Simulation summary

r2SCAN+rVV10 run on AgOsCl2F6 (space group Cmmm) finished: average volume per atom = 19.1 Å^3/atom
r2SCAN+rVV10 run on triclinic C10H18Cl4CuN4 (space group P-1) finished: volume magnetization μ_0M = 0.030 T